DFT results

Mo2VTa (P4/mmm) by r2SCAN -> magnitude of the V quadrupole coupling constant 0.725 MHz, highest zero-field quadrupole resonance frequency of the V nuclei 0.155 MHz, Vzz(Mo) 0.54 ×10²¹ V/m², electric field gradient asymmetry η at the molybdenum nucleus 0.00, magnitude of the Mo quadrupole coupling constant 0.289 MHz, highest zero-field quadrupole resonance frequency of the Mo nuclei 0.087 MHz
Ni4Nb5As4 (I4/m) by r2SCAN -> magnitude of the As quadrupole coupling constant 20.0 MHz, highest zero-field quadrupole resonance frequency of the As nuclei 11.0 MHz
Tl2KRbTe2 (P-3m1) by r2SCAN+rVV10 -> magnitude of the K quadrupole coupling constant 2.55 MHz, highest zero-field quadrupole resonance frequency of the K nuclei 1.28 MHz, Vzz(Tl) 9.55 ×10²¹ V/m², electric field gradient asymmetry η at the thallium nucleus 0.00, Vzz(Te) -5.40 ×10²¹ V/m², electric field gradient asymmetry η at the tellurium nucleus 0.00
ThCaCs2S4 (P2/m) by r2SCAN+rVV10 -> magnitude of the Th quadrupole coupling constant 1590 MHz, highest zero-field quadrupole resonance frequency of the Th nuclei 442 MHz